Calculated properties

Task: estimate the HSE06 hybrid DFT result for BaRhBiO₆ (112̄0) in P312, No. 149 (film thickness 10.8 Å).
Answer: max. atomic spin moment ms 0.614 Bohr magnetons and theoretical minimum direct energy gap 1.387 eV

Task: estimate the r²SCAN+rVV10 result for HgRhF6 in R-3.
Answer: max. atomic spin moment ms 0.640 Bohr magnetons

Q: What does r2SCAN meta-GGA give for YRuO₃ (100) in Pnma, No. 62 (film thickness 11.6 Å)?
A: The max. atomic spin moment ms is 0.675 Bohr magnetons, the near-Fermi-level density of states (DOS, window half-width ≈ 0.2 eV) is 0.185 states/eV per atom and the electron spin polarization in an energy window around EF is -99.22 %.

Task: estimate the r²SCAN+D3(BJ) result for a two-dimensional structure of copper trifluoride in C2/m, No. 12 (1L).
Answer: max. atomic spin moment ms 1.205 Bohr magnetons

Q: What does DFT (PBEsol) give for SrCrF₅ in C2/c, No. 15?
A: The max. atomic spin moment ms is 2.464 Bohr magnetons.

Task: estimate the r2SCAN meta-GGA result for Y₂ZnMnO₆ in C2/m, No. 12.
Answer: max. atomic spin moment ms 2.632 Bohr magnetons

Task: estimate the r2SCAN meta-GGA result for Ba₂CuP₂O₈ (001) in C2/m, No. 12 (film thickness 19.8 Å) (remark: not the ground state).
Answer: max. atomic spin moment ms 0.699 Bohr magnetons

Q: What does r²SCAN+rVV10 give for Rb2Mn3S4 in Ibam (remark: not the ground state)?
A: The max. atomic spin moment ms is 4.407 Bohr magnetons.